r2SCAN on r2SCAN+rVV10 geometries predicts that an F atom (bonded to C, and to Hf of the surface) of intact adsorbed hexafluorobutadiene on fluorinated monoclinic HfO2(-111), with 18.3 F per nm² (coverage 0.76 per nm²) (remark: the surface is metastable, as it has a lower form) has a Bader charge of F (ground state) of -0.67 e, a Bader charge of F (with the core hole, counting its charge) of 0.03 e and an adsorbate's gain of Bader electrons with the core hole (which overstates the charge transfer) of 0.06.